Calculated properties

With ωB97M-V/SMD//B3LYP-D4, we obtain for the aqueous cleavage of the Y-O bond of Y(OH)2(H2O)-OSi(OH)3 (a cluster model of a silicate of Y) by H3PO4 (3 further explicit waters, etchant at 1 mol/L, a path on which the metal first binds the new group) (remark: this method missed its lab check; includes the metal's uptake of water; the metal may hold too few waters; forms with a further bridge, which can be much lower, were left out) an electronic energy of the reactant complex relative to the separated reactants of -196.1 kJ/mol, an electronic energy of the first transition state relative to the separated reactants (Y-O forms) of -188.5 kJ/mol, an electronic energy of the first intermediate relative to the separated reactants (with the bond whole and a new group other than water on the metal) of -222.9 kJ/mol, an electronic energy of the second transition state relative to the separated reactants (2 H transfers) of -180.9 kJ/mol, an electronic energy of the second intermediate relative to the separated reactants (with the bond whole and a new group other than water on the metal) of -206.6 kJ/mol and an electronic energy of the third transition state relative to the separated reactants (Y-O breaks) of -188.9 kJ/mol. With ωB97M-V/SMD//B3LYP-D4, we obtain for the wet-etch step in which HF in water breaks the Si-N bond of the SiBN cluster model Si(OH)3-NHBH2 (microsolvated by 3 extra waters, 1 mol/L etchant, associative route) (remark: this method missed its lab check) an electronic energy of the reactant complex relative to the separated reactants of -34.5 kJ/mol, an electronic energy of the first transition state relative to the separated reactants (Si-F forms and H transfer) of -1.8 kJ/mol, an electronic energy of the intermediate relative to the separated reactants (adduct) of -31.3 kJ/mol, an electronic energy of the second transition state relative to the separated reactants (Si-N breaks and H transfer) of 10.7 kJ/mol and an electronic energy of the product complex relative to the separated reactants of -102.1 kJ/mol. Calculations on Si–O bond cleavage in Si(OSiH3)2F-OSiH3 (SiO2 cluster model) by HF with HCl in aqueous solution (associative route in 1 M pre-associated etchant with 3 extra explicit solvent waters) with ωB97M-V/SMD//B3LYP-D4 (remark: this method missed its lab check) yield an electronic energy of the reactant complex relative to the separated reactants of -49.0 kJ/mol, an electronic energy of the first transition state relative to the separated reactants (Si-F forms and H transfer) of -19.9 kJ/mol, an electronic energy of the first intermediate relative to the separated reactants (adduct) of -44.9 kJ/mol, an electronic energy of the second transition state relative to the separated reactants (H transfer) of -24.3 kJ/mol, an electronic energy of the second intermediate relative to the separated reactants (adduct) of -33.9 kJ/mol and an electronic energy of the third transition state relative to the separated reactants (Si-O breaks) of -31.7 kJ/mol. Calculations on the HF-assisted hydrolysis of the Si–Si bond in the silicon cluster model Si(SiH3)F2-SiH3 in aqueous solution (microsolvated by 3 extra waters, 1 mol/L etchant, associative route) with ωB97M-V/SMD//B3LYP-D4 (remark: this method missed its lab check) yield an electronic energy of the reactant complex relative to the separated reactants of -30.9 kJ/mol, an electronic energy of the first transition state relative to the separated reactants (Si-O forms and H transfer) of 2.1 kJ/mol, an electronic energy of the first intermediate relative to the separated reactants (adduct) of -26.7 kJ/mol, an electronic energy of the second transition state relative to the separated reactants (Si-Si breaks) of 37.8 kJ/mol, an electronic energy of the second intermediate relative to the separated reactants (with the bond broken and a new group on the center) of 34.2 kJ/mol and an electronic energy of the third transition state relative to the separated reactants (4 H transfers) of 43.7 kJ/mol. With ωB97M-V/SMD//B3LYP-D4, we obtain for the wet-etch step in which HF in water breaks the Si-O bond of the SiO2 cluster model Si(OH)3-OSiH3 (microsolvated by 4 extra waters, 1 mol/L etchant, associative route) (remark: this method missed its lab check) an electronic energy of the reactant complex relative to the separated reactants of -51.1 kJ/mol, an electronic energy of the first transition state relative to the separated reactants (Si-F forms) of -19.9 kJ/mol, an electronic energy of the first intermediate relative to the separated reactants (adduct) of -41.2 kJ/mol, an electronic energy of the second transition state relative to the separated reactants (H transfer) of -28.1 kJ/mol, an electronic energy of the second intermediate relative to the separated reactants (adduct) of -32.1 kJ/mol and an electronic energy of the third transition state relative to the separated reactants (Si-O breaks) of -34.2 kJ/mol. Calculations on Si-Si bond scission by HF(aq) in SiH2(OH)-Si(SiH3)2GeH3 (a molecular model of SiGe) (microsolvated by 3 extra waters, 1 mol/L etchant, associative route) with ωB97M-V/SMD//B3LYP-D4 (remark: this method missed its lab check) yield an electronic energy of the reactant complex relative to the separated reactants of -37.7 kJ/mol, an electronic energy of the first transition state relative to the separated reactants (Si-F forms and 2 H transfers) of -9.7 kJ/mol, an electronic energy of the first intermediate relative to the separated reactants (adduct) of -18.3 kJ/mol, an electronic energy of the second transition state relative to the separated reactants (Si-Si breaks) of -5.3 kJ/mol, an electronic energy of the second intermediate relative to the separated reactants (with the bond broken and a new group on the center) of -16.7 kJ/mol and an electronic energy of the third transition state relative to the separated reactants (H transfer) of -14.2 kJ/mol. With ωB97M-V/SMD//B3LYP-D4, we obtain for the Si-Si bond oxidation step in aqueous H2O2 for SiH(OH)-Si on a (100)-like edge of a ten-atom cage cluster cut from bulk Si and terminated with H (reactants plus 3 explicit H2O, etchant conc. 1 M, multistep oxidative route) (remark: this method missed its lab check) an electronic energy of the reactant complex relative to the separated reactants of -37.8 kJ/mol, an electronic energy of the first transition state relative to the separated reactants (Si-O forms and H transfer) of 10.7 kJ/mol, an electronic energy of the first intermediate relative to the separated reactants (adduct) of 7.9 kJ/mol, an electronic energy of the second transition state relative to the separated reactants (H transfer) of 21.1 kJ/mol, an electronic energy of the second intermediate relative to the separated reactants (adduct) of 14.7 kJ/mol and an electronic energy of the third transition state relative to the separated reactants (Si-O forms, Si-Si breaks, O-O breaks and 3 H transfers) of 29.2 kJ/mol. With ωB97M-V/SMD//B3LYP-D4, we obtain for the cleavage of the Si–Si bond in the Si cluster model Si(SiH3)2(OH)-SiH3 by aqueous H2F3⁻ (microsolvated by 3 extra waters, 1 mol/L etchant, associative route) (remark: this method missed its lab check) an electronic energy of the reactant complex relative to the separated reactants of -42.3 kJ/mol, an electronic energy of the first transition state relative to the separated reactants (Si-F forms and 2 H transfers) of -5.9 kJ/mol, an electronic energy of the first intermediate relative to the separated reactants (adduct) of -21.8 kJ/mol, an electronic energy of the second transition state relative to the separated reactants (Si-Si breaks and H transfer) of 19.1 kJ/mol, an electronic energy of the second intermediate relative to the separated reactants (with the bond broken and a new group on the center) of 14.7 kJ/mol and an electronic energy of the third transition state relative to the separated reactants (Si-F forms and 5 H transfers) of 17.2 kJ/mol.